compound  space group  case  theory  remark  result
barium terbium sulfide (BaTb₂S₄)  Pnma  fluorine on the sulfur site (F_S), 4c position, (x, y, z) = (0.48, 0.25, 0.28)  HSE06  4f levels left out  transition level above valence band (+1/0) 2.55 eV; transition level below conduction band (+1/0) 0.03 eV
TaOI2  C2/m  Cl on O's site  r2SCAN+rVV10 with HSE06 band edges  -  transition level above valence band (+1/0) 1.35 eV; transition level below conduction band (+1/0) 0.33 eV
Ga5As3S3  Pmm2  S on Ga's site, site 2h at 0.5 0.17 0.5  HSE06  further charges may be stable  transition level above valence band (+1/0) 0.59 eV; transition level below conduction band (+1/0) 1.12 eV; transition level above valence band (0/-1) 0.64 eV; transition level below conduction band (0/-1) 1.07 eV; transition level above valence band (-1/-3) 1.65 eV; transition level below conduction band (-1/-3) 0.06 eV
strontium gallium niobium oxide (Sr₂GaNbO₆)  I4/m  vacancy on the strontium sublattice (V_Sr)  HSE06  -  transition level above valence band (0/-2) 0.76 eV; transition level below conduction band (0/-2) 4.20 eV
takedaite (calcium orthoborate)  -  oxygen interstitial (Oᵢ)  r2SCAN with HSE06 band edges  -  transition level above valence band (+1/0) 0.76 eV; transition level below conduction band (+1/0) 6.00 eV; transition level above valence band (0/-1) 2.71 eV; transition level below conduction band (0/-1) 4.05 eV; transition level above valence band (-1/-2) 2.85 eV; transition level below conduction band (-1/-2) 3.90 eV
Ge₃TeSe₂  P3m1  arsenic on the germanium site (As_Ge), Wyckoff site 1b, x = 1/3, y = 2/3, z = 0.32  r2SCAN+rVV10 with HSE06 band edges  further charges may be stable  transition level above valence band (+1/-1) 0.65 eV; transition level below conduction band (+1/-1) 0.05 eV
Sr2Sc2(B2O5)(BO3)2  P-1  Mg on Sc's site  HSE06  further charges may be stable  transition level above valence band (0/-1) 0.93 eV; transition level below conduction band (0/-1) 5.53 eV
mercury lead phosphide (HgPbP₁₄)  Pnma  hydrogen interstitial (Hᵢ)  HSE06  -  transition level above valence band (+1/-1) 1.45 eV; transition level below conduction band (+1/-1) 0.59 eV
lanthanum magnesium aluminum sulfide (La₃MgAlS₇)  P6₃  magnesium-on-aluminum antisite defect (Mg_Al)  r2SCAN with HSE06 band edges  further charges may be stable  transition level above valence band (+1/-1) 0.51 eV; transition level below conduction band (+1/-1) 2.86 eV
Li₄CaB₂O₆  Pnnm  silicon on the boron site (Si_B)  HSE06  -  transition level above valence band (+1/0) 3.57 eV; transition level below conduction band (+1/0) 3.11 eV; transition level above valence band (0/-1) 4.25 eV; transition level below conduction band (0/-1) 2.43 eV
α-Al2O3  R-3c  C on Al's site next to interstitial H  HSE06  C_Al–H_i(-4) can rearrange into a lower defect; some electrons of C_Al–H_i(-4) may be the host's own; C_Al–H_i(-4) may not be converged; the host may rearrange around C_Al–H_i(-3)  transition level above valence band (-3/-4) 7.34 eV; transition level below conduction band (-3/-4) 0.77 eV
monoclinic hafnium oxide  P2₁/c  nitrogen–silicon complex (N_O–Si_Hf)  HSE06  some electrons of N_O–Si_Hf(-2) may be the host's own; some electrons of N_O–Si_Hf(-3) may be the host's own  transition level above valence band (-2/-3) 5.48 eV; transition level below conduction band (-2/-3) 0.21 eV
ordered Ga₀.₂₅Al₀.₇₅As  P4̄3m  arsenic-on-aluminum antisite defect (As_Al)  HSE06  -  transition level above valence band (+2/+1) 0.74 eV; transition level below conduction band (+2/+1) 1.16 eV; transition level above valence band (+1/0) 1.16 eV; transition level below conduction band (+1/0) 0.74 eV
zinc-blende GaP  F-43m  vacancy of Ga next to a vacancy of P  r2SCAN  the host may rearrange around v_Ga–v_P(-4)  transition level above valence band (-3/-4) 1.84 eV
BiSbTe3  R3m  interstitial Sb  r2SCAN+rVV10 with HSE06 band edges  further charges may be stable  transition level above valence band (+3/-1) 0.62 eV; transition level below conduction band (+3/-1) 0.03 eV
aluminum germanide (Al₆Ge₅)  R3̄c  antimony on the germanium site (Sb_Ge), 12c position, (x, y, z) = (0, 0, 0.14)  r2SCAN with HSE06 band edges  -  transition level above valence band (+1/0) 0.82 eV; transition level below conduction band (+1/0) 0.00 eV